Computed values

Formula; Case; Functional; Remark; Ti 2p3/2 core-level shift excluding final-state screening, relative to the same line of the substrate [eV]
surface-hydroxylated anatase TiO₂(001) (4.7 OH_t/nm²); "surface Ti atom (bonded to 6 O; 1.5 Å below the adsorbate-free surface's top heavy atom; Ti-O 1.81 to 2.16 Å) beside intact adsorbed ZrCl4, coverage 0.78 per nm²"; r2SCAN ΔSCF on r2SCAN+rVV10 geometries; "its lab check passed, but had no case like this; the real surface's full reconstruction is left out; less sure for a transition metal in a compound"; -0.52